formula  symmetry  method  result
C15H15BrO3  #4  r2SCAN+rVV10  average Bader volume of C 9.5 Å³; average Bader volume of H 6.6 Å³; average Bader volume of O 16.1 Å³; average Bader volume of Br 35.7 Å³
ScGaAl2O6  #15  DFT-r2SCAN  atomic volume 10.6 A^3/atom